Simulation summary

Task: estimate the r²SCAN result for Au2GeLaSi (space group No. 107).
Answer: density of states within about 0.2 eV of the Fermi level 0.268 states/eV per atom

Task: estimate the DD-r2SCANH result for Al3BNP3 (space group Cm) (at 2 GPa).
Answer: calculated band gap 1.09 eV

Task: estimate the r2SCAN+D3(BJ) result for H4S3SeSr2 (space group No. 8) (-3% uniaxial strain along [001]) (remark: without LO-TO splitting).
Answer: highest zone-center phonon frequency 2686 cm⁻¹

Task: estimate the PET-MAD-S 1.6 (machine-learned potential) result for the Ta-V compound TaV3 (space group No. 225) (remark: without LO-TO splitting).
Answer: highest zone-center phonon frequency 235 cm⁻¹

Task: estimate the BEEF-vdW result for the Fe-Co-Sn compound Fe3CoSn8 (space group No. 89).
Answer: formation energy 0.06 eV per atom

Task: estimate the HISS result for NiPtAu8 (space group P4/m).
Answer: highest zone-centre vibration of the computed cell 160.0 cm⁻¹ and energy of mixing from PtAu4 and NiAu4 in the I4/m structure -1.871 meV/atom

Task: estimate the PBEsol result for the Pt-Cu-Al compound Pt2CuAl (space group No. 47).
Answer: lowest optical phonon at the zone centre (negative if imaginary) 88.17 cm⁻¹, electron-phonon coupling constant λ 0.152 and electrons' mean free path at 300 K 28.22 nm

Q: What does PBEsol give for pyrite-type GeN2 (space group Pa-3) (at 10 GPa)?
A: The volume is 8.3 Å³ per atom.

Task: estimate the evGW@r2SCAN result for Zn2SnSeS3 (space group Cm).
Answer: calculated band gap 3.27 eV

Q: What does r2SCAN+D3(BJ) give for Bi2Br4ICl (space group Cm)?
A: The mean electron effective mass is 0.71 electron masses.

Task: estimate the PBEsol result for La2PTe (space group R-3m).
Answer: volume 29.5 Å³ per atom

Task: estimate the PET-MAD-S 1.6 (machine-learned potential) result for Mg2Ir3Zn3 (space group Amm2).
Answer: bulk modulus 147 GPa

Q: What does r²SCAN give for ordered CuBS0.5Se1.5 (space group No. 5)?
A: The volume is 16.1 Å³ per atom.

Task: estimate the SCAN0 result for SnCd2Hg2Se5 (space group I-4m2) (remark: doubtful).
Answer: calculated smallest direct gap 1.081 eV

Task: estimate the PBEsol result for ScZn2Ge (space group P4/mmm).
Answer: elastic constant C13 50.88 GPa, elastic constant C33 145.8 GPa, elastic constant C44 64.34 GPa, Drude plasma energy (mean over directions) 5.920 eV, Drude plasma energy (in the basal plane) 6.173 eV and Drude plasma energy (along c) 5.377 eV

Task: estimate the HSEsol+SOC result for the Ba-Cd compound BaCd5 (space group No. 191).
Answer: volume 25.5 Å³ per atom

Q: What does OFR2 give for Ti4RhPd (space group P4/mmm) (-1% biaxial strain in the (001) plane)?
A: The volume is 15.3 Å³ per atom.

Task: estimate the PBEsol result for SrCu2Ge (strontium copper germanide) (space group No. 166).
Answer: bulk modulus 63 GPa

Task: estimate the PET-OMat-S (machine-learned potential) result for La2NiGaC (lanthanum nickel gallium carbide) (space group No. 123) (remark: without LO-TO splitting).
Answer: highest zone-center phonon frequency 769 cm⁻¹

Q: What does SevenNet-0 (machine-learned potential) give for Ti2AgB2 (titanium silver boride) (space group No. 65)?
A: The volume is 12.2 Å³ per atom.

Task: estimate the r²SCAN result for ZrMo2AlN4 (zirconium molybdenum aluminum nitride) (space group No. 156) (on the lattice of WMo2AlN4).
Answer: mean distance to the nearest neighbour 1.910 Å and mean distance from the Zr site to its 4 nearest neighbours 2.108 Å

Task: estimate the r²SCAN result for ordered In0.4Al0.6P (space group No. 119) (on the lattice of In2Al3As5).
Answer: mean distance to the nearest neighbour 2.502 Å and mean distance from the P site to its 4 nearest neighbours 2.533 Å

Task: estimate the r²SCAN result for CsS3Si (space group No. 2).
Answer: formation energy -1.03 eV per atom

Task: estimate the r2SCAN+D3(BJ)+SOC result for ordered W0.4Mo0.6 (space group No. 139).
Answer: volume 15.6 Å³ per atom

Q: What does HSE03 give for AgHgSc2Au4Si4 (space group Imm2)?
A: The density of states within about 0.4 eV of the Fermi level is 0.276 states/eV per atom and the energy of mixing from HgScAu2Si2 and AgScAu2Si2 in the P-6m2 structure is 11.05 meV/atom.

Task: estimate the LC-ωPBE+SOC result for RbNa2TaSe4 (rubidium sodium tantalum selenide) (space group No. 121) (at 8 GPa).
Answer: calculated smallest direct gap 7.195 eV

Task: estimate the PBEsol result for Sr3CaS2O2 (space group Cmmm).
Answer: mean electron effective mass 0.41 electron masses

Task: estimate the mBEEF result for CsVOBr3Cl (space group P1).
Answer: formation energy -1.65 eV per atom

Q: What does PBEsol give for fcc erbium dihydride (-1% biaxial strain in the (110) plane)?
A: The calculated band gap is 0.00 eV.

Q: What does PBEsol give for BaMg3SnN4 (barium magnesium tin nitride) (space group No. 8)?
A: The mean electron effective mass is 0.21 electron masses.

Q: What does MACE-MPA-0 (machine-learned potential) give for CsTaO3 (cesium metatantalate) (space group No. 148)?
A: The lowest optical phonon at the zone centre (negative if imaginary) is 53.05 cm⁻¹.

Task: estimate the r²SCAN result for Co3NiF4Br4 (space group Cm) (remark: doubtful: it includes the strain energy of another functional's geometry).
Answer: formation energy -1.45 eV per atom